At the PBE+D3(BJ) level, Ga₂Tl₂SSe₃ in P3m1, trigonal shows a formation enthalpy of -0.32 eV/atom.
According to HSE06@PBE, Pb₂OF₂ in Cmmm, orthorhombic has a calculated min. direct gap of 2.566 eV.